## CsAuBr2F (I4/mmm)
r²SCAN+rVV10 results
energy above hull: 61 meV/atom
cohesive energy: 2.97 eV/atom
density: 5.85 g/cm³
formation energy with spin-orbit coupling: -1.282 eV/atom

## V4Mn3Ru (Pmmm)
r2SCAN results
site moments (Ru): 0.64 μB

## C5H12CuN2O4 (P-1)
r²SCAN+rVV10 results
elastic constant (C45): 2.5 GPa
elastic constant (C46): 0.5 GPa
elastic constant (C56): -0.7 GPa

## rhombohedral NdOF (R-3m)
r2SCAN results
mean Bader basin volume (Nd): 16.3 Å³
mean Bader basin volume (O): 15.1 Å³
mean Bader basin volume (F): 13.5 Å³

## BaSrSeF2 (P4mm)
r²SCAN+rVV10 results
distance to the next valence band: 0.00 eV

## YCd2 (P6/mmm)
r2SCAN results
resistivity times mean free path along worst axis: 16.3 ×10⁻¹⁶ Ω m²
spin polarisation of current: 13 %

## ScNi2Zn2 (C2/m)
r2SCAN results
interband ε2 (0.5 eV): 58
interband ε2 (0.75 eV): 42
interband ε2 (1 eV): 33
interband ε2 (1.25 eV): 31
interband ε2 (1.5 eV): 24
interband ε2 (2 eV): 18

## YSn (Cmcm)
r2SCAN results
permittivity at 633 nm (ε1): 8.4
permittivity at 633 nm (ε2): 14

## TlInZrSe3 (P21/m)
r²SCAN+rVV10 results
formation energy: -1.01 eV per atom

## Sc4Ni2RhAu (R-3m)
r2SCAN results
absorption of a small sphere in water (400 to 700 nm): 23 μm²/μm³
absorption of a small sphere in water (700 to 1350 nm): 7.7 μm²/μm³

## Mg3Pd2 (R-3)
r2SCAN results
formation energy: -0.53 eV per atom

## MoFe4Ni (F-43m)
r2SCAN results
permittivity at 633 nm (ε1): -0.29
permittivity at 633 nm (ε2): 28

## LaIr2GaP (P4/nmm)
r2SCAN results
interband ε2 (3 eV): 14
interband ε2 (5 eV): 8.2

## C8H7NO4S (P-1)
r²SCAN+rVV10 shifted to the HSE06 gap results
refractive index at 589 nm (at 33° from a): 1.56
refractive index at 589 nm (at 33° from c): 1.99
refractive index at 589 nm (at 33° from b): 2.74

## C6H5AgN2O2S (P212121)
r²SCAN+rVV10 results
mean Bader basin volume (Ag): 20.0 Å³
mean Bader basin volume (C): 8.2 Å³
mean Bader basin volume (O): 15.5 Å³
mean Bader basin volume (N): 14.1 Å³
mean Bader basin volume (H): 5.5 Å³
mean Bader basin volume (S): 19.6 Å³

## C12H11Cl2N5O2 (P-1)
r²SCAN+rVV10 shifted to the HSE06 gap results
refractive index at long wavelengths: 1.78
electronic permittivity: 3.15
refractive index at 589 nm: 1.83
birefringence at long wavelengths: 0.384
birefringence at 589 nm: 0.462
Abbe number: 17

## Sc3Sn7 (Cmmm)
r2SCAN results
nearest neighbours (Sn–Sn): 2.95 Å
nearest neighbours (Sc–Sn): 3.05 Å

## Sr2Au7Sb (P-4m2)
r2SCAN results
states at the Fermi level: 0.28 per eV per atom

## Ni2ZrAl (Fm-3m)
r2SCAN results
bulk modulus: 164 GPa

## FePd6Cu (P4/mmm)
r2SCAN results
field gradient Vzz (Fe): -0.86 ×10²¹ V/m²
field gradient's asymmetry (Fe): 0.00
field gradient Vzz (Cu): 0.49 ×10²¹ V/m²
field gradient's asymmetry (Cu): 0.00
quadrupole coupling size (Cu): 2.59 MHz
highest NQR line (Cu): 1.29 MHz

## V6WGe (Pm-3)
r2SCAN results
interband ε2 (3 eV): 21
interband ε2 (5 eV): 12

## ScAg2In (P63/mmc)
r2SCAN results
absorption of a small sphere in water (400 to 700 nm): 16 μm²/μm³
absorption of a small sphere in water (700 to 1350 nm): 7.4 μm²/μm³

## Na2NpTaN4 (P2/m)
r2SCAN results
hole mass (along b): 1.2 m_e
hole mass (along c): 6.9 m_e

## Ba5In2Sb6 (Pbam)
r²SCAN+rVV10 shifted to the HSE06 gap results
refractive index at long wavelengths: 3.40
electronic permittivity: 11.6
refractive index at 589 nm: 3.80
birefringence at long wavelengths: 0.271
birefringence at 589 nm: 0.257
onset of direct absorption at 1 per μm: 0.94 eV